Mn4PbO8 [C2/m] was studied in PBE+U, where its net moment equals 1.23 μB per atom. CoFe3B4 [Pm] ((010)-plane biaxial strain: -2.4%) was studied in DFT-PBEsol, where its net moment equals 0.39 μB per atom. Within PBE+D3(BJ), WMo2VS8 [P3m1] (+1% strain applied along the [11-20] axis) is found to have a net moment of 0.07 μB per atom. Within DFT-PBEsol, MnFe4Co3 [Pm] (-1.5% strain along the [001] axis, no transverse cell relaxation) is found to have a net moment of 2.13 μB per atom.